amorphous indium gallium zinc oxide with an atomic ratio of In:Ga:Zn = 2:1:3, O atom (neighbours Zn at 1.98 Å (which has 4 O), Ga at 2.00 Å (5 O), Zn at 2.05 Å (4 O), In at 2.28 Å (6 O)), undefected host, quenched structure no. 6, broadening width 1 eV, energies corrected to reproduce the experimental peak in ZnO; LAK with a full core hole on r2SCAN geometries (remark: not checked against measurements; a learned potential made the glass); O K-edge σ_abs at peak 1 of 4: 1.19 Mb; O K-edge XAS intensity at the top of peak 2 of 4 (as a cross section): 1.19 Mb; O K-edge XAS peak height (absolute cross section, 3rd of 4 peaks): 0.60 Mb; σ_peak (O K-edge, peak 4 of 4): 0.47 Mb
amorphous InGaO_x (In/Ga = 1/5), O atom (neighbours Ga at 1.81 Å (which has 4 O), Ga at 2.03 Å (6 O), Ga at 2.05 Å (5 O), Ga at 2.19 Å (5 O); 2.34 Å from the defect) at an O vacancy (charge +2; the missing O was bonded to 3 Ga; nearest metals Ga at 2.1 Å, Ga at 2.5 Å, Ga at 2.8 Å, Ga at 3.1 Å and Ga at 3.2 Å), 1 eV broadening, energies calibrated against the measured ZnO peak; LAK with a full core hole on r2SCAN geometries (remark: not checked against measurements; a learned potential made the glass); O K-edge σ_abs at peak 1 of 2: 1.05 Mb; O K-edge XAS intensity at the top of peak 2 of 2 (as a cross section): 0.88 Mb
amorphous GaZnO_x (Ga/Zn = 1/1), O atom (of a hydroxyl; neighbours Ga at 1.98 Å (which has 5 O), Zn at 1.98 Å (4 O), Zn at 2.00 Å (4 O); H at 1.019 Å; 1.02 Å from the defect) at interstitial H (charge +1; as a hydroxyl; nearest metals Zn at 2.3 Å, Ga at 2.3 Å, Zn at 2.4 Å, Ga at 2.6 Å and Ga at 2.6 Å), 1 eV broadening, energies calibrated against the measured ZnO peak; r2SCAN with half a core hole (remark: not checked against measurements; a learned potential made the glass); O K-edge σ_abs at peak 1 of 3: 1.30 Mb; O K-edge XAS intensity at the top of peak 2 of 3 (as a cross section): 1.27 Mb; O K-edge XAS peak height (absolute cross section, 3rd of 3 peaks): 0.57 Mb
amorphous indium gallium zinc oxide with an atomic ratio of In:Ga:Zn = 5:1:3, O atom (of a hydroxyl; neighbours Ga at 1.97 Å (which has 4 O), In at 2.16 Å (5 O), Zn at 2.35 Å (5 O); H at 0.994 Å; 0.99 Å from the defect) at interstitial H (charge +1; as a hydroxyl; nearest metals Ga at 2.3 Å, In at 2.5 Å, Ga at 2.8 Å, In at 2.9 Å and Zn at 3.0 Å), 1 eV broadening, energies calibrated against the measured ZnO peak; r2SCAN with half a core hole (remark: not checked against measurements; a learned potential made the glass; includes a lasting rearrangement of the glass); O K-edge σ_abs at peak 1 of 2: 1.16 Mb; O K-edge XAS intensity at the top of peak 2 of 2 (as a cross section): 1.19 Mb
amorphous GaZnO_x (Ga/Zn = 2/1), O atom (of a hydroxyl; neighbours Ga at 1.93 Å (which has 5 O), Zn at 2.08 Å (5 O), Zn at 2.16 Å (5 O); H at 0.973 Å; 0.97 Å from the defect) at interstitial H (charge +1; as a hydroxyl; nearest metals Zn at 2.4 Å, Ga at 2.4 Å, Ga at 2.5 Å, Zn at 2.6 Å and Ga at 2.7 Å), 1 eV broadening, energies calibrated against the measured ZnO peak; LAK with a full core hole on r2SCAN geometries (remark: not checked against measurements; a learned potential made the glass); O K-edge σ_abs at peak 1 of 2: 1.84 Mb; O K-edge XAS intensity at the top of peak 2 of 2 (as a cross section): 1.00 Mb
amorphous indium gallium zinc oxide with an atomic ratio of In:Ga:Zn = 1:4:1, O atom (neighbours Ga at 1.87 Å (which has 4 O), Ga at 1.92 Å (4 O), Ga at 2.12 Å (5 O); 3.95 Å from the defect) at an O vacancy (charge +2; the missing O was bonded to 1 In and 2 Ga; nearest metals Ga at 2.4 Å, In at 2.5 Å, Ga at 2.9 Å, Ga at 2.9 Å and Ga at 3.3 Å), 1 eV broadening, energies calibrated against the measured ZnO peak; r2SCAN with half a core hole (remark: not checked against measurements; a learned potential made the glass); O K-edge σ_abs at peak 1 of 3: 1.13 Mb; O K-edge XAS intensity at the top of peak 2 of 3 (as a cross section): 0.88 Mb; O K-edge XAS peak height (absolute cross section, 3rd of 3 peaks): 0.93 Mb
amorphous InGaO_x (In/Ga = 3/1), O atom (neighbours In at 2.10 Å (which has 5 O), In at 2.20 Å (5 O), In at 2.24 Å (5 O), In at 2.36 Å (6 O)), undefected host, quenched structure no. 7, broadening width 1 eV, energies corrected to reproduce the experimental peak in ZnO; LAK with a full core hole on r2SCAN geometries (remark: not checked against measurements; a learned potential made the glass); O K-edge σ_abs at peak 1 of 2: 1.22 Mb; O K-edge XAS intensity at the top of peak 2 of 2 (as a cross section): 0.66 Mb
amorphous InZnO_x (In/Zn = 2/1), O atom (neighbours In at 2.14 Å (which has 5 O), In at 2.19 Å (5 O), In at 2.31 Å (4 O), In at 2.54 Å (6 O); 2.1 Å from the defect) at an O vacancy (charge 0; the missing O was bonded to 3 In; nearest metals In at 1.9 Å, In at 2.0 Å, In at 2.5 Å, Zn at 3.0 Å and Zn at 3.1 Å), 1 eV broadening, energies calibrated against the measured ZnO peak; r2SCAN with half a core hole (remark: not checked against measurements; a learned potential made the glass); O K-edge σ_abs at peak 1 of 3: 1.21 Mb; O K-edge XAS intensity at the top of peak 2 of 3 (as a cross section): 0.83 Mb; O K-edge XAS peak height (absolute cross section, 3rd of 3 peaks): 0.47 Mb
amorphous GaZnO_x (Ga/Zn = 1/5), O atom (neighbours Ga at 1.85 Å (which has 4 O), Zn at 1.91 Å (4 O), Zn at 1.98 Å (3 O); 2.44 Å from the defect) at an O vacancy (charge 0; the missing O was bonded to 1 Ga and 3 Zn; nearest metals Zn at 1.3 Å, Zn at 1.6 Å, Zn at 1.8 Å, Ga at 2.3 Å and Zn at 3.3 Å), 1 eV broadening, energies calibrated against the measured ZnO peak; r2SCAN with a full core hole (remark: not checked against measurements; a learned potential made the glass); O K-edge σ_abs at peak 1 of 2: 1.17 Mb; O K-edge XAS intensity at the top of peak 2 of 2 (as a cross section): 0.45 Mb
amorphous indium gallium zinc oxide with an atomic ratio of In:Ga:Zn = 3:2:1, O atom (neighbours Ga at 1.87 Å (which has 5 O), Zn at 2.02 Å (4 O), Zn at 2.03 Å (5 O), In at 2.20 Å (6 O)), undefected host, quenched structure no. 1, broadening width 1 eV, energies corrected to reproduce the experimental peak in ZnO; r2SCAN with half a core hole (remark: not checked against measurements; a learned potential made the glass); O K-edge σ_abs at peak 1 of 2: 1.21 Mb; O K-edge XAS intensity at the top of peak 2 of 2 (as a cross section): 0.52 Mb
amorphous indium gallium zinc oxide with an atomic ratio of In:Ga:Zn = 1:1:2, O atom (neighbours Zn at 1.91 Å (which has 4 O), Zn at 1.93 Å (4 O), In at 2.06 Å (5 O)), undefected host, quenched structure no. 7, broadening width 1 eV, energies corrected to reproduce the experimental peak in ZnO; r2SCAN with half a core hole (remark: not checked against measurements; a learned potential made the glass); O K-edge σ_abs at peak 1 of 4: 1.13 Mb; O K-edge XAS intensity at the top of peak 2 of 4 (as a cross section): 0.76 Mb; O K-edge XAS peak height (absolute cross section, 3rd of 4 peaks): 0.56 Mb; σ_peak (O K-edge, peak 4 of 4): 0.58 Mb
melt-quenched amorphous InGaZnO4 (quench rate 3 K/ps), O atom (neighbours Ga at 1.77 Å (which has 4 O), Zn at 1.94 Å (4 O), In at 2.15 Å (5 O); 1.8 Å from the defect) at an O vacancy (charge +2; the missing O was bonded to 1 In, 1 Ga and 1 Zn; nearest metals Ga at 2.2 Å, In at 2.3 Å, Zn at 2.3 Å, Zn at 2.7 Å and Zn at 3.2 Å), 1 eV broadening, energies calibrated against the measured ZnO peak; LAK with a full core hole on r2SCAN geometries (remark: not checked against measurements; a learned potential made the glass); O K-edge σ_abs at peak 1 of 4: 1.07 Mb; O K-edge XAS intensity at the top of peak 2 of 4 (as a cross section): 0.63 Mb; O K-edge XAS peak height (absolute cross section, 3rd of 4 peaks): 0.62 Mb; σ_peak (O K-edge, peak 4 of 4): 0.46 Mb
amorphous indium gallium zinc oxide with an atomic ratio of In:Ga:Zn = 10:1:1, O atom (of a hydroxyl; neighbours Ga at 1.86 Å (which has 5 O), In at 2.24 Å (6 O); H at 0.996 Å; 1.0 Å from the defect) at interstitial H (charge +1; as a hydroxyl; nearest metals Ga at 2.4 Å, In at 2.6 Å, In at 2.8 Å, In at 2.9 Å and Zn at 3.2 Å), 1 eV broadening, energies calibrated against the measured ZnO peak; LAK with a full core hole on r2SCAN geometries (remark: not checked against measurements; a learned potential made the glass; includes a lasting rearrangement of the glass); O K-edge σ_abs at peak 1 of 3: 0.97 Mb; O K-edge XAS intensity at the top of peak 2 of 3 (as a cross section): 1.60 Mb; O K-edge XAS peak height (absolute cross section, 3rd of 3 peaks): 0.35 Mb
amorphous indium gallium zinc oxide with an atomic ratio of In:Ga:Zn = 2:1:1, O atom (neighbours Ga at 1.82 Å (which has 4 O), In at 2.07 Å (5 O), In at 2.17 Å (5 O)), undefected host, quenched structure no. 5, broadening width 1 eV, energies corrected to reproduce the experimental peak in ZnO; r2SCAN with a full core hole (remark: not checked against measurements; a learned potential made the glass); O K-edge σ_abs at peak 1 of 2: 1.17 Mb; O K-edge XAS intensity at the top of peak 2 of 2 (as a cross section): 0.41 Mb
amorphous In-Ga-Zn oxide (In:Ga:Zn = 1:3:2), O atom (neighbours Ga at 1.96 Å (which has 5 O), Zn at 2.04 Å (5 O), In at 2.11 Å (6 O), Ga at 2.16 Å (5 O)), defect-free, quenched sample 8, 1 eV broadening, energy scale calibrated to ZnO's measured peak; r2SCAN with half a core hole (remark: not checked against measurements; a learned potential made the glass); O K-edge σ_abs at peak 1 of 4: 1.01 Mb; O K-edge XAS intensity at the top of peak 2 of 4 (as a cross section): 0.86 Mb; O K-edge XAS peak height (absolute cross section, 3rd of 4 peaks): 0.75 Mb; σ_peak (O K-edge, peak 4 of 4): 0.56 Mb
amorphous Ga2O3, O atom (neighbours Ga at 1.89 Å (which has 4 O), Ga at 1.93 Å (4 O), Ga at 1.98 Å (4 O); 2.02 Å from the defect) at an O vacancy (charge +2; the missing O was bonded to 3 Ga; nearest metals Ga at 2.3 Å, Ga at 2.3 Å, Ga at 2.5 Å, Ga at 3.1 Å and Ga at 3.1 Å), 1 eV broadening, energy scale calibrated to ZnO's measured peak; LAK with a full core hole on r2SCAN geometries (remark: not checked against measurements; a learned potential made the glass); O K-edge σ_abs at peak 1 of 3: 1.40 Mb; O K-edge XAS intensity at the top of peak 2 of 3 (as a cross section): 0.97 Mb; O K-edge XAS peak height (absolute cross section, 3rd of 3 peaks): 0.39 Mb
amorphous indium gallium zinc oxide with an atomic ratio of In:Ga:Zn = 1:1:4, O atom (of a hydroxyl; neighbours Zn at 1.97 Å (which has 4 O), Zn at 2.08 Å (5 O), Zn at 2.21 Å (5 O); H at 0.976 Å; 0.98 Å from the defect) at interstitial H (charge +1; as a hydroxyl; nearest metals Zn at 2.4 Å, Zn at 2.5 Å, Zn at 2.5 Å, Zn at 2.7 Å and In at 3.2 Å), 1 eV broadening, energies calibrated against the measured ZnO peak; r2SCAN with half a core hole (remark: not checked against measurements; a learned potential made the glass); O K-edge σ_abs at peak 1 of 2: 1.29 Mb; O K-edge XAS intensity at the top of peak 2 of 2 (as a cross section): 1.26 Mb
amorphous InGaO_x (In/Ga = 2/1), O atom (neighbours In at 2.05 Å (which has 5 O), In at 2.06 Å (5 O), In at 2.16 Å (6 O); 2.6 Å from the defect) at an O vacancy (charge +2; the missing O was bonded to 4 In; nearest metals In at 2.3 Å, In at 2.4 Å, In at 2.5 Å, In at 2.8 Å and In at 3.0 Å), 1 eV broadening, energies calibrated against the measured ZnO peak; LAK with a full core hole on r2SCAN geometries (remark: not checked against measurements; a learned potential made the glass); O K-edge σ_abs at peak 1 of 4: 0.88 Mb; O K-edge XAS intensity at the top of peak 2 of 4 (as a cross section): 0.54 Mb; O K-edge XAS peak height (absolute cross section, 3rd of 4 peaks): 0.57 Mb; σ_peak (O K-edge, peak 4 of 4): 0.41 Mb
amorphous InGaO_x (In/Ga = 1/2), O atom (neighbours Ga at 1.85 Å (which has 4 O), Ga at 1.89 Å (5 O), In at 2.28 Å (6 O)), undefected host, quenched structure no. 1, broadening width 1 eV, energies corrected to reproduce the experimental peak in ZnO; r2SCAN with a full core hole (remark: not checked against measurements; a learned potential made the glass); O K-edge σ_abs at peak 1 of 2: 1.10 Mb; O K-edge XAS intensity at the top of peak 2 of 2 (as a cross section): 0.89 Mb
amorphous Ga-Zn oxide (Ga:Zn = 5:1), O atom (neighbours Ga at 1.85 Å (which has 4 O), Ga at 1.93 Å (5 O), Ga at 1.98 Å (5 O)), defect-free, quenched sample 1, 1 eV broadening, energy scale calibrated to ZnO's measured peak; r2SCAN with a full core hole (remark: not checked against measurements; a learned potential made the glass); O K-edge σ_abs at peak 1 of 4: 1.10 Mb; O K-edge XAS intensity at the top of peak 2 of 4 (as a cross section): 0.98 Mb; O K-edge XAS peak height (absolute cross section, 3rd of 4 peaks): 0.54 Mb; σ_peak (O K-edge, peak 4 of 4): 0.49 Mb
amorphous InZnO_x (In/Zn = 1/2), O atom (neighbours Zn at 1.95 Å (which has 4 O), Zn at 2.00 Å (4 O), In at 2.10 Å (5 O), Zn at 2.45 Å (3 O); 3.34 Å from the defect) at an O vacancy (charge 0; the missing O was bonded to 1 In and 2 Zn; nearest metals Zn at 1.6 Å, Zn at 1.6 Å, In at 1.9 Å, Zn at 3.3 Å and Zn at 3.4 Å), 1 eV broadening, energies calibrated against the measured ZnO peak; r2SCAN with a full core hole (remark: not checked against measurements; a learned potential made the glass); O K-edge σ_abs at peak 1 of 2: 0.96 Mb; O K-edge XAS intensity at the top of peak 2 of 2 (as a cross section): 1.01 Mb
amorphous In-Ga-Zn oxide (In:Ga:Zn = 5:1:6), O atom (neighbours Zn at 1.96 Å (which has 4 O), Zn at 1.98 Å (4 O), Zn at 2.03 Å (4 O), In at 2.20 Å (5 O); 2.44 Å from the defect) at an O vacancy (charge 0; the missing O was bonded to 2 In and 2 Zn; nearest metals In at 1.6 Å, In at 1.9 Å, Zn at 2.3 Å, Zn at 2.7 Å and Zn at 2.9 Å), 1 eV broadening, energy scale calibrated to ZnO's measured peak; r2SCAN with half a core hole (remark: not checked against measurements; a learned potential made the glass); peak photoabsorption cross section in the single-peaked O K-edge spectrum: 1.43 Mb
amorphous InZnO_x (In/Zn = 1/1), O atom (neighbours Zn at 1.94 Å (which has 5 O), In at 2.09 Å (5 O), In at 2.19 Å (6 O), In at 2.19 Å (6 O)), undefected host, quenched structure no. 3, broadening width 1 eV, energies corrected to reproduce the experimental peak in ZnO; r2SCAN with a full core hole (remark: not checked against measurements; a learned potential made the glass); O K-edge σ_abs at peak 1 of 2: 0.99 Mb; O K-edge XAS intensity at the top of peak 2 of 2 (as a cross section): 1.16 Mb
amorphous In-Ga-Zn oxide (In:Ga:Zn = 2:3:1), O atom (neighbours Ga at 1.88 Å (which has 5 O), Zn at 1.97 Å (4 O), Zn at 2.01 Å (4 O), Ga at 2.06 Å (5 O)), defect-free, quenched sample 5, 1 eV broadening, energy scale calibrated to ZnO's measured peak; LAK with a full core hole on r2SCAN geometries (remark: not checked against measurements; a learned potential made the glass); O K-edge σ_abs at peak 1 of 4: 1.31 Mb; O K-edge XAS intensity at the top of peak 2 of 4 (as a cross section): 0.86 Mb; O K-edge XAS peak height (absolute cross section, 3rd of 4 peaks): 0.60 Mb; σ_peak (O K-edge, peak 4 of 4): 0.45 Mb
amorphous InGaO_x (In/Ga = 1/1), O atom (neighbours Ga at 1.82 Å (which has 4 O), In at 2.07 Å (5 O), In at 2.09 Å (6 O)), undefected host, quenched structure no. 7, broadening width 1 eV, energies corrected to reproduce the experimental peak in ZnO; LAK with a full core hole on r2SCAN geometries (remark: not checked against measurements; a learned potential made the glass); O K-edge σ_abs at peak 1 of 3: 0.93 Mb; O K-edge XAS intensity at the top of peak 2 of 3 (as a cross section): 0.80 Mb; O K-edge XAS peak height (absolute cross section, 3rd of 3 peaks): 0.37 Mb
amorphous In-Ga-Zn oxide (In:Ga:Zn = 3:1:2), O atom (neighbours In at 2.09 Å (which has 5 O), In at 2.10 Å (5 O), In at 2.15 Å (5 O)), defect-free, quenched sample 6, 1 eV broadening, energy scale calibrated to ZnO's measured peak; r2SCAN with half a core hole (remark: not checked against measurements; a learned potential made the glass); O K-edge σ_abs at peak 1 of 4: 1.14 Mb; O K-edge XAS intensity at the top of peak 2 of 4 (as a cross section): 0.81 Mb; O K-edge XAS peak height (absolute cross section, 3rd of 4 peaks): 0.93 Mb; σ_peak (O K-edge, peak 4 of 4): 0.46 Mb
amorphous indium gallium zinc oxide with an atomic ratio of In:Ga:Zn = 1:3:6, O atom (of a hydroxyl; neighbours Zn at 1.98 Å (which has 4 O), Zn at 2.15 Å (5 O), In at 2.33 Å (6 O); H at 0.983 Å; 0.98 Å from the defect) at interstitial H (charge +1; as a hydroxyl; nearest metals Zn at 2.4 Å, Zn at 2.4 Å, Zn at 2.5 Å, In at 2.8 Å and Ga at 2.8 Å), 1 eV broadening, energies calibrated against the measured ZnO peak; LAK with a full core hole on r2SCAN geometries (remark: not checked against measurements; a learned potential made the glass; includes a lasting rearrangement of the glass); O K-edge σ_abs at peak 1 of 2: 1.25 Mb; O K-edge XAS intensity at the top of peak 2 of 2 (as a cross section): 1.36 Mb
amorphous InZnO_x (In/Zn = 5/1), O atom (neighbours Zn at 2.01 Å (which has 4 O), In at 2.04 Å (6 O), Zn at 2.07 Å (4 O), In at 2.11 Å (6 O)), undefected host, quenched structure no. 6, broadening width 1 eV, energies corrected to reproduce the experimental peak in ZnO; LAK with a full core hole on r2SCAN geometries (remark: not checked against measurements; a learned potential made the glass); O K-edge σ_abs at peak 1 of 3: 0.80 Mb; O K-edge XAS intensity at the top of peak 2 of 3 (as a cross section): 0.79 Mb; O K-edge XAS peak height (absolute cross section, 3rd of 3 peaks): 0.82 Mb
amorphous indium gallium zinc oxide with an atomic ratio of In:Ga:Zn = 4:2:3, O atom (neighbours Ga at 1.88 Å (which has 4 O), Zn at 1.97 Å (4 O), Zn at 2.08 Å (4 O), In at 2.18 Å (6 O)), undefected host, quenched structure no. 5, broadening width 1 eV, energies corrected to reproduce the experimental peak in ZnO; r2SCAN with a full core hole (remark: not checked against measurements; a learned potential made the glass); O K-edge σ_abs at peak 1 of 3: 1.08 Mb; O K-edge XAS intensity at the top of peak 2 of 3 (as a cross section): 0.98 Mb; O K-edge XAS peak height (absolute cross section, 3rd of 3 peaks): 0.44 Mb
amorphous GaZnO_x (Ga/Zn = 1/2), mean spectrum of 8 random O atoms, undefected host, quenched structure no. 1, broadening width 1 eV, energies corrected to reproduce the experimental peak in ZnO; r2SCAN with a full core hole (remark: not checked against measurements; a learned potential made the glass); peak photoabsorption cross section in the single-peaked O K-edge spectrum: 1.07 Mb